Simulation summary

* polar o-phase (Pca21) HfO2 (111) film with 6 layers of metal ions and vacuum on both sides, polar axis c, with 1 × (OH⁻ added on the positive face and H⁺ added on the negative face), doped with 1 Al for Hf and 1 interstitial H per 45 Å² cell, dopants in the outermost cation layer at the polarization's positive face: LDA on r2SCAN+rVV10 geometries (remark: the same calculation in r2SCAN+rVV10 missed its lab check) segregation energy E_seg relative to the slab centre (negative = favourable) -1.411 eV per Al
* substrate-free ZrO2 film 6 cation layers thick, cut parallel to the (111) plane of the monoclinic P21/c crystal, no adsorbates, 1 Al substituting for Zr and 1 H_i per 49 Å² supercell, dopants in the outermost cation plane: r2SCAN+rVV10 (remark: this method missed its lab check; includes a lasting rearrangement of the host) segregation energy E_seg relative to the slab centre (negative = favourable) -0.956 eV per Al
* a free-standing (10-10) film of 6 cation layers cut from wurtzite (P63mc) GaN, 2×1 cell, bare, doped with 1 Al for Ga per 33 Å² cell, dopants in the second cation layer: r2SCAN on r2SCAN+rVV10 geometries (remark: the same calculation in r2SCAN+rVV10 missed its lab check) segregation energy E_seg relative to the slab centre (negative = favourable) 0.002 eV per Al